HSE06 on r²SCAN geometries predicts that an O atom (bonded to 3 In and 1 Zn; 3.05 Å from the defect) at interstitial H (charge -1; as H on metal; nearest metals Zn at 1.7 Å, In at 1.9 Å, Ga at 2.4 Å, Zn at 3.2 Å and In at 3.3 Å) in amorphous mixed oxide of indium, gallium and zinc in the atomic proportions 3:1:2 (remark: such values missed their lab check; a learned potential made the glass; usually not the lowest form at this charge) has a ¹⁷O NMR quadrupolar coupling parameter C_Q of -1.98 MHz.

LAK on r²SCAN geometries predicts that an O atom (bonded to 3 Ga; to 2 Ga without the defect; 3.97 Å from the defect) at interstitial H (charge +1; as a hydroxyl; nearest metals Ga at 2.4 Å, Ga at 2.6 Å, Ga at 2.6 Å, Ga at 2.8 Å and Ga at 3.4 Å) in a-Ga-Zn-O (cation ratio Ga:Zn = 5:1) (remark: such values missed their lab check; a learned potential made the glass; includes a lasting rearrangement of the glass) has a ¹⁷O NMR quadrupolar coupling parameter C_Q of 6.04 MHz.

r2SCAN gives an O atom (bonded to 1 Ga and 2 Zn; 2.93 Å from the defect) at an O vacancy holding two H (charge +2; as one H on metal and a hydroxyl; the missing O was bonded to 2 Ga and 2 Zn; nearest metals Ga at 1.8 Å, Zn at 2.6 Å, Zn at 2.9 Å, Ga at 3.0 Å and Zn at 3.1 Å) in a-Ga-Zn-O (cation ratio Ga:Zn = 1:1) (remark: such values missed their lab check; a learned potential made the glass) a ¹⁷O NMR quadrupolar coupling parameter C_Q of 5.23 MHz and an EFG tensor asymmetry of 0.26.

r²SCAN with semicore states predicts that an O atom (bonded to 1 In, 1 Ga and 2 Zn at 1.87 to 2.15 Å) in amorphous mixed oxide of indium, gallium and zinc in the atomic proportions 2:1:2 (undefected host, quenched structure no. 4) (remark: such values missed their lab check; a learned potential made the glass) has a ¹⁷O NMR quadrupolar coupling parameter C_Q of -1.53 MHz.